DFT results

With SOGGA, we obtain for the point defect I_S in NaLiH₂S₂ (#5) (substitution level 1/8) (remark: doubtful) a substitutional energy of 1.73 eV.
With r²SCAN, we obtain for Sn substituting for Mg in BaMg2Ge2 (I4/mmm) (1 in 10) a substitutional energy of 0.86 eV.
Calculations on Br substituting for Se in HgGa4As4Se (R3m) (1 in 4) with r²SCAN (remark: doubtful) yield a substitutional energy of 0.34 eV.
Calculations on the point defect Ge_Al in AgAl₄ (#12) (substitution level 1/24) with r²SCAN yield a substitutional energy of 0.58 eV.
Calculations on the point defect Sc_Ti in a sheet of HfZrTi₂S₈ (substitution level 1/6) with GGA-PBEsol (remark: doubtful) yield a substitutional energy of -0.47 eV.
With GGA-PBEsol, we obtain for the point defect Co_Cu in Ag₂CuVTe₄ (#111) (substitution level 1/4) a substitutional energy of 0.48 eV.
With GGA-PBEsol, we obtain for the point defect Al_Zn (6-fold site) in Zn₂VO₄ (#74) (substitution level 1/8) a substitutional energy of -4.06 eV.
Calculations on the point defect Al_Zn in chalcopyrite zinc silicon nitride (substitution level 1/8) with GGA-PBEsol yield a substitutional energy of 0.15 eV.
Calculations on the point defect Bi_Te in Mg₂TeCl₂ (#166) (substitution level 1/7) with LDA (remark: doubtful: it includes the strain energy of another functional's geometry) yield a substitutional energy of 2.05 eV.
With SevenNet-l3i5 (machine-learned potential), we obtain for the point defect Ni_Sn in RhSn₂ (#140) (substitution level 1/16) a substitutional energy of 0.65 eV.
Calculations on the point defect Re_In (site 2 of 2) in γ-indium monoselenide (#160) (substitution level 1/14) with LDA (remark: doubtful: it includes the strain energy of another functional's geometry) yield a substitutional energy of 4.09 eV.
With optB88-vdW, we obtain for Hf substituting for V in VW2B2 (P4/mbm) (1 in 6) (remark: doubtful: it includes the strain energy of another functional's geometry) a substitutional energy of 1.23 eV.
Calculations on the point defect Se_P (next to 1 Al and 3 Ga) in Ga₂AlBP₄ (#156) (substitution level 1/16) with HSE06 yield a substitutional energy of 0.94 eV.
Calculations on the point defect Sb_Sn in La₅AuSn₂ (#55) (substitution level 1/8) with r²SCAN yield a substitutional energy of -0.88 eV.
With LDA, we obtain for the point defect Sn_In in Sc₃InGaN₅ (#160) (substitution level 1/4) (remark: doubtful: it includes the strain energy of another functional's geometry) a substitutional energy of 0.22 eV.
Calculations on Pd substituting for Ag (8-fold site) in SrAg4Zn (P-6m2) (1 in 24) with AM05 (remark: doubtful: it includes the strain energy of another functional's geometry) yield a substitutional energy of -0.58 eV.
Calculations on the point defect Br_S (next to 1 Ag, 2 Y and 1 Zr) in YAgZrS₄ (#74) (substitution level 1/16) with r²SCAN yield a substitutional energy of 0.16 eV.
With r²SCAN, we obtain for N substituting for O (next to 2 Ru) in RuWO5 (Pmma) (1 in 20) a substitutional energy of 2.54 eV.
Calculations on the point defect Ga_Al in AgAlSiS₄ (#82) (substitution level 1/5) with SevenNet-0 (machine-learned potential) yield a substitutional energy of 0.99 eV.
Calculations on the point defect Ca_La in LaCuO₃ (#40) (substitution level 1/8) with BEEF-vdW yield a substitutional energy of 3.63 eV.
With r²SCAN, we obtain for the point defect Na_Ca in Ca₂PdAl₃ (#194) (substitution level 1/12) a substitutional energy of 0.93 eV.
With r²SCAN, we obtain for the point defect W_Nb in La₃NbO₇ (#20) (substitution level 1/4) (remark: doubtful: two programs disagree under PBEsol) a substitutional energy of 2.89 eV.
Calculations on the point defect Cd_Zn in Y₂ZnAl (#38) (substitution level 1/6) with GGA-PBEsol yield a substitutional energy of 0.07 eV.
With GGA-PBEsol, we obtain for the point defect Ge_Ni in FeNi₂S₄ (#141) (substitution level 1/8) a substitutional energy of 0.90 eV.